Calculated properties

formula; space group; theory; remark; energy per atom referenced to the Cmcm structure [meV per atom]
CuO₂ (copper peroxide); I4₁/amd, tetragonal; LDA (VWN); doubtful: it includes the strain energy of another functional's geometry; 11.95